Computed values

When Nb3B4 [No. 71] is calculated with MS0 (remark: doubtful: it includes the strain energy of another functional's geometry), the formation energy is -0.73 eV/atom.

When MnCo4Ni4 [No. 139] is calculated with HSE06 (remark: doubtful: it includes the strain energy of another functional's geometry), the formation energy is -0.09 eV/atom.

We ran r2SCAN on MgHgZn2TeSe3 [No. 8] and found that its formation energy is -0.76 eV/atom.

We ran N12 on Na6AsPS8 [No. 6] and found that its formation energy is -0.73 eV/atom.